Compound; Symmetry; Method; Remark; ΔE_f [eV atom⁻¹]
tetragonal Ta3Ti3In2; I4mm; PET-OMAD-S (machine-learned potential); -; 0.02
tetragonal Rb4OBr2; I4/mmm; HSE06; -; -1.50
NbRuSi; P-62m; MACE-MPA-0 (machine-learned potential); -; -0.67
RhNiP; P4/nmm; MACE-MPA-0 (machine-learned potential); -; -0.66
Au10ZnAgSb2; I4/mmm; OFR2; doubtful: it includes the strain energy of another functional's geometry; 0.01
tetragonal Mg3Zn2Sn; P4/mmm; LDA; doubtful: it includes the strain energy of another functional's geometry; -0.03
ScHfIr2; P4/mmm; r²SCAN+SOC; doubtful: it includes the strain energy of another functional's geometry; -1.05
hexagonal Zr3Ir2AuAl3; P-62m; BEEF-vdW; doubtful: it includes the strain energy of another functional's geometry; -0.79